DFT results

crystal	symmetry	system	theory	result
Fe2Ni3Pd	P4/mmm	-	GGA-PBEsol	lowest zone-center optical phonon frequency (negative if imaginary) 97.78 cm^-1
Cs3 F1 O4 Te1	P$\bar{4}$3m	biaxial ε$_∥$ = +3%, (111) plane	GGA-PBEsol	lowest zone-center optical phonon frequency (negative if imaginary) 36.86 cm^-1; average electronic part of the relative permittivity 2.576; long-wavelength index of refraction (isotropic average) 1.605; birefringence (n$_e$ − n$_o$) 0.002
Ti5 W1	R32	fixed WAl$_5$ cell	MACE-MPA-0 (machine-learned potential)	lowest zone-center optical phonon frequency (negative if imaginary) 38.81 cm^-1
Cs1 In1 Mo2 O8	P$\bar{3}$m1	fixed RbInMo$_2$O$_8$ cell	SevenNet-0 (machine-learned potential)	lowest zone-center optical phonon frequency (negative if imaginary) -64.72 cm^-1
Bi1 O1 S2 Sb1	P4/nmm	biaxial ε$_∥$ = -1.5%, (001) plane	SevenNet-l3i5+D3(BJ) (machine-learned potential)	lowest zone-center optical phonon frequency (negative if imaginary) 31.51 cm^-1
Fe2 Na2 O1 Se2	I4/mmm	-	CHGNet 0.3.0 (machine-learned potential)	lowest zone-center optical phonon frequency (negative if imaginary) 25.24 cm^-1
Bi1 Nb6 Sn1	Pm$\bar{3}$	-	MACE-MPA-0 (machine-learned potential)	lowest zone-center optical phonon frequency (negative if imaginary) 84.46 cm^-1
B2 Cr3 V1	Fmm2	-0.8% uniaxial deformation along [001]	GGA-PBEsol	lowest zone-center optical phonon frequency (negative if imaginary) -149.8 cm^-1